We ran rVV10 on SnReS4 in P3m1 and found that its D_calc is 5.720 g/cc, its mean nearest-neighbour (NN) spacing is 2.515 Å, its a-axis lattice constant is 3.506 Å, its unit-cell parameter c is 11.81 Å and its avg. NN distance at the Re site (6 neighbors) is 2.469 Å.

When MgAu2F12 in P-4m2 is calculated with HSE06+D3, the D_calc is 4.598 g/cc, the mean nearest-neighbour (NN) spacing is 1.931 Å, the a-axis lattice constant is 5.956 Å, the unit-cell parameter c is 6.580 Å and the avg. NN distance at the Mg site (8 neighbors) is 2.324 Å.

When CoAg2Cu3Sn6 in P3m1 is calculated with r2SCAN, the D_calc is 8.278 g/cc, the mean nearest-neighbour (NN) spacing is 2.620 Å, the a-axis lattice constant is 4.136 Å, the unit-cell parameter c is 15.95 Å and the avg. NN distance at the Ag site (8 neighbors) is 2.843 Å.

We ran HSE06 on SrCaNI in P-6m2 and found that its D_calc is 4.490 g/cc, its mean nearest-neighbour (NN) spacing is 2.769 Å, its a-axis lattice constant is 3.899 Å, its unit-cell parameter c is 15.09 Å and its shortest Ca–X distance (X any atom) is 2.542 Å.

When Y3ScS4 in Pm-3m is calculated with PBEsol, the D_calc is 4.662 g/cc, the mean nearest-neighbour (NN) spacing is 2.696 Å, the a-axis lattice constant is 5.391 Å and the avg. NN distance at the Y site (6 neighbors) is 2.696 Å.

When HfV3O6 in R-3 is calculated with r2SCAN, the D_calc is 5.984 g/cc, the mean nearest-neighbour (NN) spacing is 1.911 Å, the a-axis lattice constant is 7.754 Å, the unit-cell parameter c is 13.66 Å and the avg. NN distance at the V site (5 neighbors) is 2.001 Å.

We ran r2SCAN on CrPt3As2 in Ibam (remark: not the ground state) and found that its D_calc is 13.46 g/cc, its mean nearest-neighbour (NN) spacing is 2.468 Å, its a-axis lattice constant is 5.887 Å, its lattice constant b is 12.06 Å, its unit-cell parameter c is 5.473 Å and its average distance from the Pt site to its first coordination shell is 2.745 Å.

When Mn3Ag11 in C2/m is calculated with PBEsol, the D_calc is 9.936 g/cc, the mean nearest-neighbour (NN) spacing is 2.809 Å, the a-axis lattice constant is 9.042 Å, the lattice constant b is 3.973 Å, the unit-cell parameter c is 12.69 Å and the conventional-cell β is 97.67 degrees.